DFT results

r2SCAN meta-GGA gives a single N-for-O substitution in a low-density model of amorphous InGaZnO4 at 5.24 g/cm³ (charge -1, as a nitride ion, with N bonded to Ga at 1.80 Å, Ga at 1.82 Å, Zn at 1.93 Å) (remark: a learned potential made the glass) an ω_max of the defect (harmonic, host fixed) of 853 cm-1 and a Bader partial charge on that nitrogen of -1.58 e.